First-principles data

With DFT (PBEsol), we obtain for antisite disorder in TaSi2 (space group P6222) (long-range order parameter 0.50, where 1 is ordered and 0 random) (remark: the lattice partly rebuilt itself on relaxing; a cell changed shape, which a film might not allow) an atomic RMSD from ideal lattice sites of 0.52 Å and a largest principal strain against the perfect crystal at equal volume (in any cell, uncertain by up to 2 points) of 3.1 %. With PBE0-D3(BJ) on r2SCAN+rVV10 geometries, we obtain for the reaction Hf-O + H2O → Hf-OH + H-O of one molecule with one Hf-O bond in HfSiO₄ in non-crystalline form (one typical site: 2.24 Å bond, attacked Hf with 6 O neighbors, leaving O with 1 Si and 2 Hf neighbors, angles to the bond 104° and 127°) (remark: a learned potential made the glass; the attacked bond doesn't fully break) a calculated electronic gap of the cell at k = 0 in the transition state (TS) of 6.75 eV and a calculated cell bandgap at the Γ point after the reaction of 6.81 eV. Calculations on bis(ethylcyclopentadienyl)ruthenium adsorbed on a full inhibitor layer of ethanol (bound by EtOH + OH* → C2H5O* + H2O; 4.7 per nm²), less one molecule per cell, on amorphous Ta₂O₅ surface with an OH density of 4.7 nm⁻² (1.27 nm² supercell, gas pressure 10 Pa) with transition-state theory on optB88-vdW//r2SCAN+rVV10 (remark: not checked against measurements; one patch of a glass that a learned potential made; the slab has a lower form; with estimated vibrations) yield a log10 of the equilibrium site occupancy (fraction of sites) by the intact molecule at 250 °C, neglecting reactions of -5.0. With a collision-limit estimate on ωB97M-V//PBE0-D3(BJ), we obtain for the gas-phase reaction ReCp(CO)2(PEt3) → ReCp(CO)2 + PEt3 (remark: not checked against measurements) a maximum possible log10 k∞ at 200 °C, k∞ in s⁻¹ of -12.8, a maximum possible log10 k∞ at 300 °C, k∞ in s⁻¹ of -7.0 and a maximum possible log10 k∞ at 400 °C, k∞ in s⁻¹ of -3.0. With harmonic transition-state theory on optB88-vdW//rev-vdW-DF2, we obtain for the reaction Ti(CH3CH(CH3)OH)(CH3CH(CH3)O)2(NH)* → Ti(CH3CH(CH3)O)2(NH)* + CH3CH(CH3)OH* on N/Ti-terminated TiN(100) (remark: the same calculation in rev-vdW-DF2 missed its lab check on barriers) a log10 kf(200 °C) in s⁻¹ of 7.9, a log10 kf(300 °C) in s⁻¹ of 8.8, a log10 kf(400 °C) in s⁻¹ of 9.4 and a log10 of the reverse rate constant in s⁻¹ at 300 °C, per site at unit coverages of 11.6. With transition-state theory on HSE06-D3(BJ)//r2SCAN+rVV10, we obtain for the reaction O-H* + MoCl5 → O-MoCl4* + HCl at a full inhibitor layer of acetic acid (bound by AcOH + OH* → C2H3O2* + H2O; 4.5 per nm²), less one molecule per cell, on hydroxylated (1̄11) surface of monoclinic ZrO₂, with 4.5 bridging OH groups per nm² (1.33 nm² supercell, gas pressure 10 Pa) (remark: not checked against measurements; an unconfirmed saddle; with estimated vibrations) a lg(r_net / s⁻¹) per site, competing pathways excluded, T = 250 °C of 4.1, a lg(r_net / s⁻¹) per site, competing pathways excluded, T = 400 °C of 3.6 and a lg(r_net / s⁻¹) per site, competing pathways excluded, T = 550 °C of 3.0. Calculations on a shorted capacitor of polar (Pca21) Hf0.5Zr0.5O2 (111) between V(111) electrodes (6 cation planes thick, ordered alloy, bcc V strained to fit the film, abrupt single-domain model, polarization counted from cubic fluorite) with r2SCAN+rVV10 (remark: not checked against measurements; an electrode reconstructed) yield a P⊥ (E = 0, mid-film structure, vs. cubic fluorite) of 33.4 μC/cm2, an electric displacement D at the film center of 34.1 μC/cm2 and an out-of-plane lattice strain in the center of the film relative to bulk under the same in-plane strain of 0.2 %. With PBE0-D3(BJ)//ωB97X-D3(BJ), we obtain for gaseous HCOOMe (name: methyl formate) a VIE of 10.92 eV and an adiabatic ionization energy (AIE) of 10.56 eV.